First-principles data

LaIrO5 in C2/c, N substituting for O (site 1 of 3), 5% N / r²SCAN / density of states within about 0.4 eV of the Fermi level: 0.409 states/eV per atom / spin polarisation near the Fermi level: 34.18 % / net spin moment of the cell: 4.991 μB / largest spin moment on one atom: 0.556 μB
CsSmS2 in P63/mmc / LDA / density of states within about 0.4 eV of the Fermi level: 1.188 states/eV per atom / spin polarisation near the Fermi level: 83.68 % / largest spin moment on one atom: 5.611 μB
T′-phase La2CuO4, substitutional Se impurity at the Cu site (Se_Cu), on 1 of 5 sublattice sites / r²SCAN / density of states within about 0.4 eV of the Fermi level: 0.139 states/eV per atom
SrPdIn4 in P21/m, Au substituting for Pd, 1 in 4 / optB88-vdW / density of states within about 0.4 eV of the Fermi level: 0.387 states/eV per atom
SrMg4Zn in Pmma / vdW-DF-cx / density of states within about 0.4 eV of the Fermi level: 0.502 states/eV per atom
alpha-SnO, substitutional Mo impurity at the Sn site (Mo_Sn), on 1 of 16 sublattice sites / rVV10 / density of states within about 0.4 eV of the Fermi level: 0.142 states/eV per atom / spin polarisation near the Fermi level: 65.27 % / net spin moment of the cell: 3.914 μB
Sr3Ag8Sn in Cm, neutral Ag vacancy (site 1 of 4), 36-atom cell / HSE06 / density of states within about 0.4 eV of the Fermi level: 0.336 states/eV per atom
intermetallic Ca3Mg7Zn2 in C2/m, neutral H interstitial (H_i), 36-atom simulation cell / PBEsol (remark: doubtful: the cell, or its vacuum, may be too small for this result) / density of states within about 0.4 eV of the Fermi level: 0.573 states/eV per atom
intermetallic CaCo2In9 in P6/mmm, substitutional Fe impurity at the Co site (Fe_Co), on 1 of 6 sublattice sites / PBEsol / density of states within about 0.4 eV of the Fermi level: 0.380 states/eV per atom
zirconium tantalum niobium telluride Zr2TaNbTe8 in P-3m1, substitutional Sb impurity at the Te site (Sb_Te) (site 1 of 4), on 1 of 24 sublattice sites / HSE06+D3(BJ) / density of states within about 0.4 eV of the Fermi level: 0.390 states/eV per atom
Cu3SbS4 in Pmn21, substitutional P impurity at the Sb site (P_Sb), on 1 of 4 sublattice sites / HSE06 / density of states within about 0.4 eV of the Fermi level: 0.003 states/eV per atom
CaPt4P2 in P42/mnm / PBEsol / density of states within about 0.4 eV of the Fermi level: 0.451 states/eV per atom